Simulation summary

Calculations on a neutral Sc-on-Al antisite (site 1 of 2) in Sc2InAl2N5 (Imm2) (50-atom cell, from the pure elements) with r2SCAN+D3(BJ) yield an E_f of -1.5 eV.

With PBEsol, we obtain for a neutral vacancy on the Ir sublattice in MoIrSi (No. 62) (24-atom cell, chemical potentials of the pure elements) an E_f of 2.3 eV.

Calculations on a neutral In-on-Al antisite defect (site 2 of 2) in In2Ga3Al2Sb7 (No. 44) (28-atom cell, chemical potentials of the pure elements) with r2SCAN+D3(BJ)-ATM yield an E_f of 0.1 eV.

With r²SCAN, we obtain for a neutral Mg-on-Si antisite defect (site 2 of 3) in Mg3GeSi4N8 (No. 5) (32-atom cell, chemical potentials of the pure elements) an E_f of 0.0 eV.

Calculations on a neutral vacancy on the Y sublattice in Y3RuAl3Sn2 (No. 157) (27-atom cell, chemical potentials of the pure elements) with HSE06 (remark: doubtful: it includes the strain energy of another functional's geometry) yield an E_f of 4.0 eV.

With LDA, we obtain for neutral interstitial Hf in HfZrSSe3 (No. 10) (24-atom cell, chemical potentials of the pure elements) (remark: doubtful: it includes the strain energy of another functional's geometry) an E_f of -2.2 eV.

Calculations on a neutral vacancy on the Rh sublattice (site 3 of 3) in V3Rh5 (No. 38) (32-atom simulation cell, Rh-rich chemical potentials) with MACE-MPA-0 (machine-learned potential) yield an E_f of 2.6 eV.

Calculations on a neutral vacancy on the As sublattice (site 3 of 3) in La2AgCu3As4 (No. 115) (30-atom cell, chemical potentials of the pure elements) with r²SCAN yield an E_f of 2.4 eV.

With r²SCAN, we obtain for a neutral Cu interstitial defect in Ca2PdH4 (No. 139) (35-atom cell, chemical potentials of the pure elements) an E_f of 1.2 eV.

With HSE06, we obtain for a neutral vacancy on the Te sublattice (site 3 of 3) in Pb7SeTe6 (No. 139) (28-atom cell, chemical potentials of the pure elements) (remark: doubtful: it includes the strain energy of another functional's geometry) an E_f of 1.8 eV.

Calculations on a neutral Fe-on-Mn antisite in MnRuFeAl (R3m) (32-atom cell, from the pure elements) with r²SCAN (remark: doubtful: it includes the strain energy of another functional's geometry) yield an E_f of 0.2 eV.

With r²SCAN, we obtain for a neutral S-on-Se antisite in TiMo3S6Se2 (Pmm2) (24-atom cell, from the pure elements) (remark: doubtful: it includes the strain energy of another functional's geometry) an E_f of -0.4 eV.